DFT results

1T-TaSe2 (P-3m1), -2% biaxial strain in the (0001) plane | rev-vdW-DF2 | a-axis lattice constant: 3.400 angstrom | c lattice constant: 6.354 angstrom | density ρ: 8.848 g/cm³ | mean distance to the closest neighbouring atom: 2.595 angstrom | minimum first-shell coordination distance d_min of Ta: 2.595 angstrom | first-shell Ta bond distance (max.): 2.595 angstrom; vs measured: unstrained TaSe2 (1T, P-3m1): a = 3.477, c = 6.272 Å, density = 8.569 g/cm³